Computed values

* RuSi (ruthenium monosilicide) [Pm-3m], Sc solute, rich limits set by the pure elements or spontaneous vacancies, ignoring other compounds: optB86b-vdW on r²SCAN geometries (remark: the same calculation in r2SCAN missed its lab check) activation energy for Si-vacancy-mediated diffusion at equilibrium under Ru-rich conditions, referenced to the most stable site 3.19 eV, equilibrium activation energy Q for diffusion via Si vacancies in the Si-rich limit, measured from its lowest-energy site 3.79 eV
* WSi2 (tungsten disilicide) [I4/mmm], Bi solute, rich limits set by the pure elements or spontaneous vacancies, ignoring other compounds: RPBE on r²SCAN geometries (remark: the same calculation in r2SCAN missed its lab check; may not be converged with the cell's size; this route is in doubt) activation energy for Si-vacancy-mediated diffusion at equilibrium under W-rich conditions, referenced to the most stable site 1.21 eV, equilibrium activation energy Q for diffusion via Si vacancies in the Si-rich limit, measured from its lowest-energy site 1.66 eV
* IrSi (iridium monosilicide) [Pnma], Mg solute, rich limits set by the pure elements or spontaneous vacancies, ignoring other compounds: PBEsol on r²SCAN geometries (remark: the same calculation in r2SCAN missed its lab check; this route is in doubt) activation energy for Si-vacancy-mediated diffusion at equilibrium under Ir-rich conditions, referenced to the most stable site 3.21 eV, equilibrium activation energy Q for diffusion via Si vacancies in the Si-rich limit, measured from its lowest-energy site 6.98 eV
* CoSi2 (cobalt disilicide) [Fm-3m], Ga solute, rich limits set by the pure elements or spontaneous vacancies, ignoring other compounds: r²SCAN (remark: this method missed its lab check; this route is in doubt) activation energy for Si-vacancy-mediated diffusion at equilibrium under Co-rich conditions, referenced to the most stable site 3.25 eV, equilibrium activation energy Q for diffusion via Si vacancies in the Si-rich limit, measured from its lowest-energy site 3.86 eV
* NiSi2 [Fm-3m], dissolved K, rich limits set by the pure elements or spontaneous vacancies, ignoring other compounds: optB86b-vdW on r²SCAN geometries (remark: the same calculation in r2SCAN missed its lab check) activation energy for Si-vacancy-mediated diffusion at equilibrium under Ni-rich conditions, referenced to the most stable site 0.44 eV, equilibrium activation energy Q for diffusion via Si vacancies in the Si-rich limit, measured from its lowest-energy site 0.93 eV
* ZrSi2 (zirconium disilicide) [Cmcm], Ir solute, rich limits set by the pure elements or spontaneous vacancies, ignoring other compounds: optB86b-vdW on r²SCAN geometries (remark: the same calculation in r2SCAN missed its lab check) activation energy for Si-vacancy-mediated diffusion at equilibrium under Zr-rich conditions, referenced to the most stable site 1.74 eV, equilibrium activation energy Q for diffusion via Si vacancies in the Si-rich limit, measured from its lowest-energy site 3.45 eV